Simulation summary

V7Nd8SiO32 (I222)
functional: r2SCAN
mass density: 4.91 g/cm³
energy relative to competing phases: 28 meV atom⁻¹

nickel dinitrate (P-1)
functional: r²SCAN+U+rVV10
mass density: 3.03 g/cm³
energy relative to competing phases: 38 meV atom⁻¹